- Ti diffusion along the Σ3 (110) twist grain boundary in bcc Mo: RPBE (remark: the same calculation in r2SCAN missed its lab check) activation energy for migration of the Ti–vacancy pair on Mo sites along [1-12] 1.17 eV, activation energy for migration of the Ti–vacancy pair on Mo sites along [1-1-1] 0.93 eV